Crystal; Symmetry; Functional; Electron effective mass m* [m0]
ordered KLiSe0.25S0.25Te0.5; I4mm; PBEsol; 0.28
SrCaAgAs; F-43m; mTASK; 0.18
AuCdAlS3; Cm; r²SCAN+SOC; 0.20
ScSnSbTe4; R3m; rVV10; 0.22
ordered K0.5Rb0.5AlO2; I-4; PBEsol; 0.40
CaCu2SiSe2Te2; C2; r²SCAN; 0.39
GaAl2P2Sb; I-4m2; TASK; 0.32
PbCd4Se5; I-4; PBEsol; 2.39